DFT results

compound  symmetry  system  method  mean atomic volume [Å³ per atom]
PbSn9  C2, No. 5  at 1 GPa  GGA-PBEsol  27